- BiCuPdS3 (P212121), (010) surface, ending in BiCuPdS3 over BiCuPdS3, pattern: 1 of 2 that end so, from the bulk band edges: r2SCAN meta-GGA electron affinity 4.70 eV
- ordered In0.125Ga0.875N (Cm), (0 0 1) face, InGaN2 termination above Ga2N2, from the bulk band edges: r2SCAN meta-GGA electron affinity 3.49 eV
- SrCaSi (Pnma), (0 0 1) face, Sr termination above Si, from the bulk band edges: r2SCAN meta-GGA electron affinity 1.80 eV
- TlTmTe2 (R-3m), (0001) face, half a plane of Tl termination above Te, from the bulk band edges: HSE06 hybrid DFT (remark: 4f levels left out) electron affinity 2.26 eV
- CaCrO3 (Pnma), (010) surface, ending in CaO over O, from the bulk band edges: HSE06 hybrid DFT electron affinity 2.48 eV
- CdGa4As4S (R3m), (11-20) face, CdGa4As4S termination above CdGa4As4S, from the bulk band edges: HSE06 hybrid DFT electron affinity 4.10 eV
- C18H12CuKN2O2 (P-1), (0 1 1) face, H (out of COH) termination above H (out of CH2), C (out of CuC2NH), CH (out of C4H), C (out of CH2), N, 2 H (out of CH2), 3 C (out of C4H), CuCNH (out of CuC2NH), CH (out of CH2), C, 2 C, CO (out of COH) and C2H, from the bulk band edges: HSE06 hybrid DFT electron affinity 2.00 eV
- Ag2CdSnSe3S (Cm), (1 1 1) face, Se termination above Sn, from the bulk band edges: HSE06 hybrid DFT electron affinity 5.05 eV
- La3BeAlS7 (P63), (10-10) face, half a plane of Al termination above S, from the bulk band edges: r2SCAN meta-GGA electron affinity 2.90 eV
- BaLa2ZnS5 (I4/mcm), (112) surface, ending in half a plane of Zn2S2 over S, from the bulk band edges: HSE06 hybrid DFT electron affinity 3.62 eV
- SrSbAsO6 (P312), (10-10) face, 2 O termination above Sb, from the bulk band edges: HSE06 hybrid DFT electron affinity 4.07 eV
- cubic yttrium oxide, (2 0 1) face, O termination above Y, YO2, 2 O and O, from the bulk band edges: r2SCAN meta-GGA electron affinity 1.40 eV [lab value: Y2O3 (Ia-3): electron affinity = 1.84 eV]
- PrP3O9 (C2221), (010) surface, ending in 2 O over 2 P, from the bulk band edges: HSE06 hybrid DFT (remark: 4f levels left out) electron affinity 3.84 eV
- CdBeTe2 (Pmc21), (1 0 0) face, BeTe termination above CdTe, from the bulk band edges: HSE06 hybrid DFT electron affinity 3.23 eV
- Ba(ClO4)2·3H2O (P63/m), (11-22) face, O termination above half a plane of H and 2 O, from the bulk band edges: HSE06 hybrid DFT electron affinity 1.37 eV
- ordered Cd0.5Zn0.5SnAs2 (I-4), (0 0 1) face, half a plane of As termination above CdSn, from the bulk band edges: HSE06 hybrid DFT electron affinity 4.71 eV
- Sr3Ti2VO9 (C2/m), (1 1 0) face, half a plane of O termination above SrTiO, from the bulk band edges: r²SCAN+U electron affinity 4.69 eV
- CaMg(AsO4)F (C2/c), (1 1 -1) face, F termination above Mg, from the bulk band edges: HSE06 hybrid DFT electron affinity 1.87 eV
- La3AgSiS7 (P63), (10-11) face, S (out of LaS) termination above half a plane of S, La and SiS, from the bulk band edges: HSE06 hybrid DFT electron affinity 4.08 eV
- BiCu2O4 (I41/a), (211) surface, ending in BiO over O, from the bulk band edges: HSE06 hybrid DFT electron affinity 4.43 eV
- lithium tetrachlorogallate (P21/c), (0 0 1) face, 2 Cl termination above Li, from the bulk band edges: r2SCAN meta-GGA electron affinity 3.05 eV
- CeHf3O8 (P-1), (1 0 2) face, CeHfO6 termination above 2 Hf, from the bulk band edges: HSE06 hybrid DFT electron affinity 2.89 eV
- Mg2AsN3 (Cmc21), (1 0 0) face, Mg termination above N, from the bulk band edges: r2SCAN meta-GGA electron affinity 1.30 eV
- ilmenite-type manganese metastannate, (0001) face, Mn termination above 3 O, from the bulk band edges: HSE06 hybrid DFT electron affinity 3.07 eV